Simulation summary

Calculations on Ge₂SbGaTe₅ [P3m1] with r²SCAN+rVV10 yield a DOS near E_F (about ±0.4 eV) of 0.273 states/eV per atom.
Calculations on the neutral hydrogen interstitial (Hᵢ) in β′-molybdenum(VI) oxide [P2₁/c] (32-atom cell) with DFT (r2SCAN) yield a displacement d_max of the most displaced host atom of 0.298 Å.
With DFT (LDA), we obtain for Au2In3Sn [R-3m] a DOS near E_F (about ±0.4 eV) of 0.337 states/eV per atom.
Calculations on a chlorine substitutional on carbon (ClC) in Nb₂CSn MAX phase [P6₃/mmc] (1 in 8) with DFT-PBEsol yield a substitution energy of 3.15 eV.